First-principles data

When Y4SnTe4 (C2/m) (+0.75% biaxial strain in the (100) plane) is calculated with MACE-MPA-0 (machine-learned potential), the strain-induced change in total energy is 0.785 meV atom⁻¹ and the average of the two in-plane principal stresses (tension taken as positive) is 0.500 GPa.
We ran MACE-MPA-0 (machine-learned potential) on ordered BaZn₂Si₁.₅Ge₀.₅O₇ (Pm, monoclinic) and found that its enthalpy of formation is -2.46 eV per atom.